Calculated properties

Within r2SCAN, the Zr-Pt-Al compound ZrPtAl$_{2}$ (#63) is found to have a Zr 4d PDOS at E$_{F}$ (states/eV/Zr atom) of 0.73, a Pt 5d PDOS at E$_{F}$ (states/eV/Pt atom) of 0.14 and an Al 3p PDOS at E$_{F}$ (states/eV/Al atom) of 0.13.